First-principles data

Q: What does DFT (LDA) give for Tl2NaIrF6 in Fm-3m?
A: The computed energy band gap is 1.57 eV.

Task: estimate the rigid-ion Morse (force field) result for monoclinic magnesium metastannate in P21/m, no. 11 (-2.4% [010] uniaxial strain).
Answer: lowest optical phonon frequency at Γ (imaginary shown as negative) 96.56 cm^-1